Calculated properties

Sc$_2$ZrPd (P4/mmm), (110) surface plane, d$_{slab}$ = 9.3 Å by HISS (remark: doubtful: it includes the strain energy of another functional's geometry) => surface formation energy 1.27 J m-2
CaPdCuGa (R3m), (11-20) surface, 17.1 Å film by LDA => DOS near E$_F$ (about ±0.2 eV) 0.487 states/eV per atom
selenium disulfide (P1), substitutional I impurity at the S site (I$_\text{S}$) (site 1 of 4), dopant: I, 6.25% by PBEsol+SOC (remark: doubtful) => theoretical largest energy gap near the Fermi level 0.715 eV
Pd$_2$Cu$_3$Ag$_2$ (Cm) by PET-OMat-S (machine-learned potential) => B$_0$ 129 GPa
SrIrIn$_2$Ga$_2$ (Pmma) by PET-OMat-S (machine-learned potential) => B$_0$ 63 GPa
ScPd$_4$ZnIn$_2$ (Immm) by MS1 (remark: doubtful: it includes the strain energy of another functional's geometry) => formation energy -0.69 eV/atom
Cu2CdGeTe4 (I-42m), Re substituting for Cd, 1 in 4 by PBEsol (remark: doubtful: the moment doesn't fit the electron count, so bands are partly filled on this k-mesh) => net spin magnetisation per cell 0.554 μB, maximum local spin moment 0.248 μB
GaB$_2$As$_2$Sb (Imm2) by PBEsol => formation energy 0.15 eV/atom
In$_3$Al$_3$P$_5$Sb (Cm), neutral Sb antisite on the In site (Sb$_\text{In}$) (site 1 of 3), 36-atom cell, μ$_i$ = μ$_i$(pure element) by HSE06 (remark: doubtful: it includes the strain energy of another functional's geometry) => formation enthalpy 2.10 eV
NbMoSe$_4$ (C2/m) by r²SCAN+D3(BJ) => average volume per atom 21.2 Å^3/atom
Mg$_2$Rh$_2$Si (P4/mbm) by HSE06 (remark: doubtful: it includes the strain energy of another functional's geometry) => formation energy -0.82 eV/atom
Mg$_3$ZnW$_4$O$_{16}$ (C2) by HSE06 => calculated density 7.114 g/cm³, mean nearest-neighbor separation 1.871 Å, cell parameter a 9.388 Å, unit cell dimension b 11.40 Å, lattice constant c 6.766 Å, conventional-cell β 133.2 degrees
BaCu$_4$P$_2$ (C2/m), (110) surface plane, d$_{slab}$ = 11.4 Å by optB86b-vdW => DOS near E$_F$ (about ±0.2 eV) 0.331 states/eV per atom
RuCo$_2$Ni$_2$Al$_5$ (Cm), (11$\bar{2}$0) surface plane, d$_{slab}$ = 4.1 Å by PBEsol => magnetic moment 0.02 μB/atom
Ru5Rh2Al7 (P2/m), Si substituting for Al (site 3 of 4), 1 in 14 by HSE06 => DOS near E$_F$ (about ±0.4 eV) 0.327 states/eV per atom
Sn$_2$Te$_5$ (C2/m), (100) surface plane, d$_{slab}$ = 17.5 Å by LDA => theoretical lowest direct bandgap 0.708 eV
CoSb2O6 (P-31m), (11-20) surface, 10.4 Å film by r²SCAN (remark: not the ground state) => mean nearest-neighbor separation 1.973 Å, slab thickness d between the centres of the outermost atoms 9.815 Å, closest atom–atom distance 1.901 Å
In5GaAs4Sb2 (Pmm2) by PBE0 => theoretical largest energy gap near the Fermi level 0.640 eV, theoretical HOMO-LUMO energy gap ΔE$_{HL}$ 0.640 eV
CoAlF6 (R-3), (10-10)-oriented surface, 7.2 Å film by PBEsol => work function Φ 8.40 eV
YCd$_2$SbO$_6$ (R3), substitutional Sn impurity at the Sb site (Sn$_\text{Sb}$), substituted fraction x = 1/4 by r²SCAN+D3(BJ)-ATM => substitution energy E$_{sub}$ 1.77 eV
InAl4N5 (I-4), (100) surface, 7.1 Å film by PBEsol+D3 => E$_{vac}$ − E$_{VBM}$ 5.75 eV
Hf$_2$Zr$_3$Rh$_3$ (Immm), (100) surface plane, d$_{slab}$ = 8.5 Å by r²SCAN (remark: doubtful: it includes the strain energy of another functional's geometry) => surface formation energy 2.13 J m-2
V$_5$Ru$_2$Fe (I4/mmm) by SevenNet-0 (machine-learned potential) => average volume per atom 13.2 Å^3/atom
Fr2NaAlCl6 (Fm-3m), (110)-oriented surface, 10.9 Å film by PBEsol => E$_{vac}$ − E$_{VBM}$ 6.50 eV